Calculated properties

hydroxylated α-cristobalite SiO$_{2}$(101) (single silanols, 4.9 OH/nm²), reaction O-SiH2(NHtBu)* + NH3 → O-SiH(NH2)(NHtBu)* + H2 (co-reactant's ligand exchange; following O-H* + SiH2(NHtBu)2 → O-SiH2(NHtBu)* + tBuNH2; the grafted Si is bonded to one O of the surface), computational cell spanning 1.63 nm^2
functional: transition-state theory on HSE06-D3(BJ)//r²SCAN+rVV10 with a ωB97M-V cluster correction
remark: r2SCAN+rVV10 missed its lab check on barriers; a higher saddle may lie on the way
log10 of the pseudo-first-order rate constant (s⁻¹) for reaction of a free site with the gas at 1 Torr and 100 °C: -13.8
log10 of the pseudo-first-order rate constant (s⁻¹) for reaction of a free site with the gas at 1 Torr and 200 °C: -10.8
log10 of the pseudo-first-order rate constant (s⁻¹) for reaction of a free site with the gas at 1 Torr and 300 °C: -8.8
log10 of the pseudo-first-order rate constant (s⁻¹) for reaction of a free site with the gas at 1 Torr and 400 °C: -7.3
log_10 k(100 °C) for barrier crossing by the adsorbed reactant (k in s⁻¹): -11.9
log_10 k(200 °C) for barrier crossing by the adsorbed reactant (k in s⁻¹): -7.1

clean anatase TiO$_{2}$(101), surface Ti atom (bonded to 5 O, and to N of the adsorbate; 0.7 Å below the adsorbate-free surface's top heavy atom; one of 2 alike) beside intact adsorbed SiH(NMe2)3, surface coverage 0.86 nm⁻²
functional: r²SCAN+rVV10
remark: at best metastable, as a reacted form is lower
shortest Ti–O bond: 1.84 angstrom
d$_{max}$(Ti–O): 2.06 angstrom
surface–adsorbate Ti–N bond length: 2.39 angstrom